When hafnium-site yttrium adjacent to hafnium-site yttrium in ordered Hf₀.₅Zr₀.₅O₂ in Pc, no. 7 (ordered alloy phase) is calculated with HSE06, the binding energy (positive if they attract) (Fermi level at mid-gap) is -0.18 eV, the binding energy (positive if they attract) (Fermi level at the conduction band's bottom) is -0.18 eV and the binding energy (positive if they attract) (between neutral defects) is 0.18 eV. When AlSbO₃ in P2₁2₁2₁, no. 19 is calculated with r²SCAN+rVV10, the layer ionisation energy is 6.55 eV, the layer electron affinity is 1.41 eV, the layer thickness between outermost nuclei is 4.23 Å, the layer spacing in the crystal is 5.58 Å and the shortest contact between layers is 2.86 Å.